binary-encounter-Bethe (BEB) theory on G0W0 levels//ωB97X-D3(BJ) predicts that gaseous Ti(CF3)(OMe)3 (name: trimethoxo(trifluoromethyl)titanium) (remark: not checked against measurements) has a peak total electron-impact ionization cross section of 23.1 Å² and an electron energy at the peak of the ionization cross section of 92 eV. optB86b-vdW predicts that a MgCl₂-on-PtSe₂ parallel bilayer in the intermediate stacking midway between AbC AbC and AbC BcA (sites lettered from the bottom, anions in capitals, strained to a common lattice) (remark: not checked against measurements) has an electrostatic potential step (vacuum above minus below) of 173.4 mV.